| compound | space group | case | functional | remark | result |
|---|---|---|---|---|---|
| (0001) surface of fluorinated α-Al$_{2}$O$_{3}$, 15.3 F atoms/nm² | - | top Al atom (originally bonded to 3 O and 3 F) carrying 3 CH3 (the surface has 3 F fewer), surface unit cell of 1.37 nm² | r2SCAN+rVV10 | - | Bader charge of the Al atom 2.39 e; summed ligand Bader charge -2.31 e; displacement of the Al atom away from the surface 2.70 Å; smallest bond length linking the aluminum atom to the surface 2.15 Å; number of remaining Al–surface bonds 1 |
| 2H-molybdenum(IV) selenide | - | aluminum at the molybdenum position | r2SCAN+rVV10 | - | QTAIM charge of the Al atom with the defect in the 0 charge state 2.25 e; QTAIM charge of the Al atom with the defect in the -1 charge state 2.25 e; QTAIM charge of the Al atom with the defect in the -2 charge state 2.27 e; QTAIM charge of the Al atom with the defect in the -3 charge state 2.28 e |
| Al_N substitutional defect in the TiN(001)/m-HfO$_{2}$(010)/TiN(001) heterostructure with 7.5 O/nm² in excess | - | outermost electrode layer at interface 1, site coordinated by 5 Ti, 9.4×10¹³ cm⁻² | DFT-PBEsol | one site in one model; the defect moves or rebonds away from this site; includes another atom's leaving its site | Bader charge of the Al atom 2.47 e |
| α-AlF3(01-12) with one added AlF3 unit | - | added Al atom (originally bonded to 5 F) carrying 2 py (py = pyridine), 1.92 nm² cell | r2SCAN+rVV10 | a state may be metastable; crowded by its periodic images | Bader charge of the Al atom 2.60 e; summed ligand Bader charge 0.17 e; displacement of the Al atom away from the surface 0.76 Å; smallest bond length linking the aluminum atom to the surface 1.77 Å; number of remaining Al–surface bonds 2 |
| Al on Ti's site in a stack of amorphous HfO2 and amorphous SiO2 between TiN(001) electrodes with 1.7 more O per nm² | - | in the electrode's outer plane at interface 1 (with the amorphous HfO2), at a site bonded to 5 N + 1 O, 8.6×10¹³ per cm² | hybrid DFT (HSE06) | one site in one model | Bader charge of the Al atom 2.54 e |
| Al on W's site in a stack of monoclinic HfO2(010) between W(110) electrodes | - | outermost electrode layer at interface 1, site coordinated by 2 O + 8 W, 9.4×10¹³ cm⁻² | DFT-PBEsol | one site in one model; includes another atom's leaving its site | Bader charge of the Al atom 1.42 e |
| substitutional Al on the Mo site in the Mo(110)/amorphous SiO$_{2}$/Mo(110) stack with 1.8 extra O atoms per nm² | - | outermost electrode layer at interface 1, site coordinated by 6 Mo + 2 O, 8.9×10¹³ cm⁻² | hybrid DFT (HSE06) | one site in one model | Bader charge of the Al atom 1.45 e |
| glassy AlOF | - | top Al atom (originally bonded to 4 F and 2 O) carrying 1 NMe2 (the surface has 1 F fewer), with surface reconstruction, 1.39 nm² surface cell | r2SCAN+rVV10 | one site of one small amorphous model | Bader charge of the Al atom 2.61 e; summed ligand Bader charge -0.79 e; displacement of the Al atom away from the surface 0.06 Å; smallest bond length linking the aluminum atom to the surface 1.86 Å; number of remaining Al–surface bonds 4 |
| rhombohedral ZnInGaO$_{4}$ (IGZO) | R3m | aluminum interstitial | DFT (r2SCAN) | the guest may have taken a host atom's site | QTAIM charge of the Al atom with the defect in the +3 charge state 2.58 e |
| elemental silicon-I | - | aluminum interstitial | DFT (r2SCAN) | may be far off, from a poor partition | QTAIM charge of the Al atom with the defect in the +2 charge state 1.95 e; QTAIM charge of the Al atom with the defect in the +1 charge state 1.67 e |
| rutile titanium(IV) oxide | P4$_{2}$/mnm | aluminum at the titanium position | DFT (r2SCAN) | this charge state isn't settled | QTAIM charge of the Al atom with the defect in the +1 charge state 2.60 e |
| Al on Ti's site in a stack of amorphous Al$_{2}$O$_{3}$ between TiN(001) electrodes | - | outermost electrode layer at interface 1, site coordinated by 5 N + 1 O, 8.6×10¹³ cm⁻² | LAK | one site in one model | Bader charge of the Al atom 2.55 e |
| Ti-site Al in TiN(111)/o-phase Hf$_{0.5}$Zr$_{0.5}$O$_{2}$/TiN(111) | - | on a site coordinated to 3 N + 1 O + 1 Zr in the electrode plane adjoining interface 1, at an areal concentration of 6.3×10¹³ cm⁻² | DFT-PBEsol | one site in one model; includes another atom's leaving its site; unstable Bader basins | Bader charge of the Al atom 0.39 e |
| orthorhombic germanium(II) selenide | - | aluminum interstitial | r2SCAN+rVV10 | - | QTAIM charge of the Al atom with the defect in the +3 charge state 2.24 e; QTAIM charge of the Al atom with the defect in the +1 charge state 2.04 e |
| PbZrO3 | Pbam | Al on Pb's site, on the 4h site with 8 O neighbours at a mean 2.73 Å | DFT (r2SCAN) | - | QTAIM charge of the Al atom with the defect in the +1 charge state 2.56 e |
| alpha-trisilicon tetranitride | P31c | aluminum interstitial | DFT (r2SCAN) | the guest may have taken a host atom's site | QTAIM charge of the Al atom with the defect in the +1 charge state 2.52 e; QTAIM charge of the Al atom with the defect in the 0 charge state 2.52 e; QTAIM charge of the Al atom with the defect in the -1 charge state 2.52 e |